Simulation summary

r2SCAN+rVV10 run on α-cristobalite SiO2(101) with 4.9 single silanols per nm², Hf atom (in C6H18HfN3OZn; bonded to O and 3 N) of the adsorbed product of the step Zn-O-H* + Hf(NMe2)4 → Zn-O-Hf(NMe2)3* + HNMe2 (earlier: ZnMe2 binds at O-H and loses Me as CH4, then H2O replaces the grafted group's Me with OH, releasing CH4), coverage 0.61 per nm² (remark: the product may have lower forms) finished: bond length Hf-O = 1.89 Å, shortest bond length Hf-N = 2.02 Å, longest bond length Hf-N = 2.17 Å, height above the adsorbate-free surface's top heavy atom = 3.0 Å